formula, symmetry, system, theory, result
NiAs-type nickel bismuthide, -, "(10-11) face, no spin", r2SCAN, work function 4.3 eV
orthorhombic intermetallic CaSc5Pd6, "Cmmm, No. 65", -, r2SCAN, shear modulus 35 GPa; Young's modulus 95 GPa
Ga2Te3, Imm2, elements: metals, r2SCAN, energy of the cheapest swap of two unlike atoms 2.78 eV
AgAsO3, P-1, -, evGW0, theoretical band gap 3.0 eV
orthorhombic intermetallic W5Re, "Cmmm, No. 65", -, r2SCAN, volume 16 Å³ per atom
CsTaWO6, Ima2, -, HSE06, theoretical least direct gap 4.80 eV
monoclinic magnesium beryllium sulfide MgBe2S3, "Cc, No. 9", Li dopant on a Be site (Li_Be), "the study of a defect (r²SCAN, against HSE06's band edges, with one trapped carrier's self-interaction removed)", dopant's formation energy in mid-gap -0.02 eV
orthorhombic yttrium scandium selenide YScSe3, "Cmcm, No. 63", -, r2SCAN, shear modulus 31 GPa; Young's modulus 82 GPa
monoclinic Na4Sr2SiAs4, "Cc, No. 9", -, HSE06, energy of formation -0.8 eV per atom
hexagonal intermetallic TmFe2Al, "P63/mmc, No. 194", -, r2SCAN, bulk modulus 98 GPa
osarsite (OsAsS), -, -, QSGW, least direct gap by QSGW 2.03 eV
orthorhombic palladium selenide Pd7Se4, "P21212, No. 18", (001) face, r2SCAN, work function 5.1 eV